{"compound": "clean (0001)-oriented α-Al2O3 surface", "system": "surface Al atom (bonded to 6 O; 0.7 Å below the adsorbate-free surface's top heavy atom) beside reacted SiMeCl3 (split into CH3Cl2Si (on Al and O) and Cl (on Al)), coverage = 0.73/nm2", "method": "r²SCAN+rVV10", "remark": "other products may be lower", "smallest bonded Al–O distance [Å]": 1.73, "d_max(Al–O) [Å]": 2.10}